Computed values

crystal	system	method	remark	minimum segregation energy over all sites, relative to a substitutional site in bulk Al₃Sc (negative if bound) [eV]
Ni substituting for Sc at the Σ5 (310)[001] symmetric tilt grain boundary in L12 Al3Sc	one solute atom per 1.06 nm²	RPBE	not checked against measurements; the solute relaxes over 1 Å off that site	-0.94